Calculated properties

According to the Boltzmann equation for a metal (r2SCAN, scaled by Ziman's formula, with PBEsol's spin-orbit correction), Ca₂Tl₂N (No. 164) (spin-orbit: if heavy) has an electrical resistivity due to phonon scattering at 77 K in the Ziman approximation, using r2SCAN with any correction for spin-orbit interaction of 25.72 uOhm cm.
At the r2SCAN+rVV10 level, the (10-10) surface plane of Hf₅Sn₃ (No. 193) shows an E_surf of 1.8 J/m².
According to Boltzmann equation in PET-OMat, on a structure that the potential relaxed and DFT didn't, CsTbBeSe₃ (No. 63) (temperature: 300) has a direction-averaged lattice thermal conductivity at 300 K from the phonon BTE with a machine-learning interatomic potential of 0.81 W/(m K), a BTE-calculated κ_latt in the direction of easiest heat flow at 300 K (ML interatomic potential) of 1.20 W/(m K), a Boltzmann-transport lattice thermal conductivity κl along the poorest-conducting direction at 300 K from a machine-learned force field of 0.39 W/(m K), a lattice thermal conductivity anisotropy ratio κ_max/κ_min at 300 K (BTE, machine-learned potential) of 3.10, a mean phonon thermal conductivity κph at 300 K for isotopically pure material (Boltzmann transport, machine-learned force field) of 0.82 W/(m K) and a phonon ⟨Γ/ω⟩ at 300 K (MLIP, BTE) of 7.80 %.
According to r2SCAN+rVV10, K₆Mn₃Br₁₄ (No. 143) (remark: the magnetic order is undecided) has a largest atomic magnetic moment of 4.32 Bohr magnetons, a μ_0M_s of 0.20 T and an E(lowest non-FM order) − E(FM) of 0.0 meV per magnetic atom.